- InGaZnO₄ (amorphous), O atom (bonded to 2 In and 1 Ga; 3.59 Å from the defect) at an O vacancy holding two H (charge +2; as one H on metal and a hydroxyl; the missing O was bonded to 3 In and 1 Zn; nearest metals In at 1.8 Å, Zn at 2.0 Å, In at 2.4 Å, In at 2.6 Å and Ga at 3.5 Å): LAK on r2SCAN geometries (remark: such values missed their lab check; a learned potential made the glass; includes a lasting rearrangement of the glass) ¹⁷O NMR quadrupolar coupling parameter C_Q 5.45 MHz